Simulation summary

ordered Hf0.5Zr0.5O2 in Pc, monoclinic, complex formed by a fluorine dopant on an oxygen site and a fluorine dopant on an oxygen site, polar orthorhombic phase, Hf and Zr in alternate (001) planes, charge +1, spin 1/2, on the O site with 1 Hf and 2 Zr at a mean 2.11 Å and the O site with 2 Hf and 1 Zr at a mean 2.11 Å, about C1 symmetry, nucleus: Zr with 7 O at 2.03 to 2.30 Å, 3.47 Å from the atom with the most spin by DD-PBE0 on HSE06 geometries (remark: hardly checked against measurements for such a metal; this charge is never the stable one; the orbital term is left out, and may be large; the isotropic part lacks core polarization) → anisotropic component (A∥ − A_iso)/2 of the ⁹¹Zr hyperfine tensor 0.64 MHz
monoclinic ZrO2 in P21/c, monoclinic, complex formed by a fluorine dopant on an oxygen site and a magnesium dopant on a zirconium site, charge 0, spin 1/2, on the O site with 3 Zr at a mean 2.09 Å, about C1 symmetry, nucleus: Zr with 7 O at 2.03 to 2.26 Å, 2.2 Å from the atom with the most spin by r2SCAN on HSE06 geometries (remark: this charge is never the stable one; the isotropic part lacks core polarization; in a test radical the isotropic part was over 25% off the all-electron value) → anisotropic component (A∥ − A_iso)/2 of the ⁹¹Zr hyperfine tensor 0.57 MHz
ZrSiO4 in I41/amd, tetragonal, complex formed by an aluminum dopant on a silicon site and a nitrogen dopant on an oxygen site, charge +3, spin 1/2, about C1 symmetry, nucleus: Zr with 8 O at 2.02 to 2.44 Å, 3.31 Å from the atom with the most spin by PBEsol on HSE06 geometries (remark: the isotropic part lacks core polarization) → anisotropic component (A∥ − A_iso)/2 of the ⁹¹Zr hyperfine tensor -3.96 MHz